DFT results

formula	space group	system	method	remark	result
CoSi$_{2}$	Fm$\bar{3}$m	chromium incorporated on the cobalt sublattice	r²SCAN + defect scattering theory	not checked against measurements; it's magnetic in only some functionals	residual resistivity per atomic percent in the dilute limit 11.0 μΩ cm per at.%
TiSi$_{2}$	Fddd	rhodium incorporated on the titanium sublattice, a < b < c	PBEsol + defect scattering theory	not checked against measurements	Δρ$_{0}$,avg/c in the dilute limit 32.2 μΩ cm per at.%